Calculated properties

At the transition-state theory on ωB97M-V//r2SCAN+rVV10 level, tris(methylcyclopentadienyl)yttrium adsorbed on a full inhibitor layer of (dimethylamino)trimethylsilane (bound by SiMe3(NMe2) + H* → SiC3H9* + C2H7N; 2.5 per nm²) on amorphous HfO2 with 6.7×10¹⁴ OH/cm² (1.19 nm² cell) (remark: not checked against measurements; one patch of a glass that a learned potential made; with estimated vibrations) shows an activation energy for molecular desorption from the Arrhenius equation at 250 °C of 0.96 eV, a lg(k_des/s⁻¹), molecular desorption, T = 150 °C of 6.7, a lg(k_des/s⁻¹), molecular desorption, T = 250 °C of 8.9 and a lg(k_des/s⁻¹), molecular desorption, T = 350 °C of 10.4.
At the transition-state theory on rev-vdW-DF2//r2SCAN+rVV10 level, RuO4 adsorbed on a full inhibitor layer of methanesulfonic acid (bound by MeSO3H → CH3SO3* + ½ H2; 5.6 per nm²), less one molecule per cell, on pristine TiN(100) (1.78 nm² cell) (remark: not checked against measurements; with estimated vibrations) shows an activation energy for molecular desorption from the Arrhenius equation at 250 °C of 3.57 eV, a lg(k_des/s⁻¹), molecular desorption, T = 150 °C of -25.8, a lg(k_des/s⁻¹), molecular desorption, T = 250 °C of -17.6 and a lg(k_des/s⁻¹), molecular desorption, T = 350 °C of -12.1.